Simulation summary

Task: estimate the r2SCAN meta-GGA result for CaPd2Si2 in I4/mmm, No. 139 (metal: Ca).
Answer: reduction potential vs. Ca 0.50 V, Ca capacity of the first reduction step 116 mAh/g, oxidation potential vs. Ca metal 1.01 V and first-step Ca extraction capacity 116 mAh/g